Computed values

NbMo2GeSi5 (Cm) by LDA => near-Fermi-level density of states (DOS, window half-width ≈ 0.2 eV) 0.315 states/eV per atom
CdSbSnCl (Pmmn) by PBEsol => D$_{calc}$ 6.188 g/cm³, average nearest-neighbour interatomic distance 3.002 Å, a 3.990 Å, unit cell dimension b 4.282 Å, unit-cell edge length c 12.20 Å, average of the 4 shortest interatomic distances from the Cl site 3.055 Å
Y$_3$InN$_4$ (I4/mmm) by MACE-MPA-0 (machine-learned potential) (remark: without LO-TO splitting) => maximum zone-center phonon frequency (no LO-TO splitting) 451 cm⁻¹
CaZrAl$_8$ (C2/m) by PBEsol => cell volume per atom 19.0 Å^3/atom
AgAl (P-6m2), +0.8% biaxial strain in the (0001) plane by PW91 => near-Fermi-level density of states (DOS, window half-width ≈ 0.2 eV) 0.267 states/eV per atom, mean magnitude of the group velocity on the Fermi surface 10.12 10⁵ m/s, energy relative to the unstrained structure 0.942 meV atom⁻¹, average in-plane stress (tensile positive) 0.982 GPa
Sb4Se3Te3 (C2/m) by PBE (remark: doubtful: it includes the strain energy of another functional's geometry) => ΔE$_f$ -0.17 eV/atom
LiMg$_2$ (P-3m1), +1.5% [11-20] uniaxial strain by PBEsol => a 3.139 Å, unit-cell edge length c 15.11 Å, D$_{calc}$ 1.414 g/cm³, average nearest-neighbour interatomic distance 3.069 Å, minimum first-shell distance around Li 3.025 Å, longest Li bond length in the first coordination shell 3.195 Å
PtZnSi (F-43m), keeping the PtCdSi lattice by PBEsol => near-Fermi-level density of states (DOS, window half-width ≈ 0.2 eV) 0.449 states/eV per atom, mean magnitude of the group velocity on the Fermi surface 8.988 10⁵ m/s